Computed values

a Si dangling bond (backed by two Si and one O) with added S near the interface of HfO2/SiO2 on Si(001), 0.6 Å into the Si from interface 1, the upper (001) face of Si against SiO2; HISS (remark: one site in one model; shallow levels aren't counted; a lower structure may be missing; the passivant also bonds to other atoms; its rebonding leaves an atom further out short of a bond); ground-state charge state in the p-type limit (EF at the Si VBM): 0.00 e; equilibrium charge state at EF = EC in Si: -1 e
V_O + H near the Si4O5N2/Si(001) interface, in the amorphous Si4O5N2, 0.6 Å away from interface 1; r2SCAN meta-GGA (remark: one site in one model; shallow levels aren't counted); ground-state charge state in the p-type limit (EF at the Si VBM): 1 e; equilibrium charge state at EF = EC in Si: -1 e
interstitial H near the interface of ZrO2/SiO2 on Si(001), 1.4 Å into the amorphous SiO2 from interface 2, the first interface of SiO2 with ZrO2, bonded to 1 O at charge +1, bonded to 3 Zr at charge -1; HSE06 hybrid DFT (remark: one site in one model; shallow levels aren't counted; its depth differs with its charge); ground-state charge state in the p-type limit (EF at the Si VBM): 1 e; equilibrium charge state at EF = EC in Si: -1 e
interstitial oxygen near the interface of SiO2 on (001) Si under a biaxial tension of 1.5%, 5.1 Å from interface 2 on the a-SiO2 side, q = 0: 1 O + 1 Si neighbours, q = -2: 2 Si neighbours; HISS (remark: one site in one model; shallow levels aren't counted; the defect moves or rebonds away from this site; its depth differs with its charge); ground-state charge state in the p-type limit (EF at the Si VBM): 0.00 e; equilibrium charge state at EF = EC in Si: -1 e
a Si vacancy near the interface of HfO2 on Si(001), 3.1 Å into the Si from interface 1, the upper (001) face of Si against HfO2; HISS (remark: one site in one model; shallow levels aren't counted; includes a wider rearrangement of the stack; the carrier is trapped on other atoms nearby; its rebonding leaves an atom further out short of a bond); ground-state charge state in the p-type limit (EF at the Si VBM): 2 e; equilibrium charge state at EF = EC in Si: -2 e
near-interface Si vacancy in Al2O3/Si(001), 0.4 Å into the Si from interface 2, the lower (001) face of Si against Al2O3, at a site bonded to 2 O + 2 Si; r2SCAN meta-GGA (remark: one site in one model; shallow levels aren't counted; includes a wider rearrangement of the stack); ground-state charge state in the p-type limit (EF at the Si VBM): 0.00 e; equilibrium charge state at EF = EC in Si: -2 e
Si vacancy containing 3 H atoms close to the interface between Si2N2O and the underlying Si(001), Si side of interface 1, d = 3.5 Å; TASK (remark: one site in one model; shallow levels aren't counted; includes a wider rearrangement of the stack; a broken-symmetry spin state); ground-state charge state in the p-type limit (EF at the Si VBM): 1 e; equilibrium charge state at EF = EC in Si: 0.00 e
a Si vacancy with added 3 H near the interface of Si3N4 on Si(001), 3.8 Å into the Si from interface 1; HISS (remark: one site in one model; shallow levels aren't counted); ground-state charge state in the p-type limit (EF at the Si VBM): 1 e; equilibrium charge state at EF = EC in Si: -1 e
O vacancy near the interface of Hf0.5Zr0.5O2/SiO2 on Si(001), 2.7 Å into the amorphous SiO2 from interface 2, the first interface of SiO2 with Hf0.5Zr0.5O2, at a site bonded to 2 Si; HSE06 hybrid DFT (remark: one site in one model; shallow levels aren't counted); ground-state charge state in the p-type limit (EF at the Si VBM): 2 e; equilibrium charge state at EF = EC in Si: 0.00 e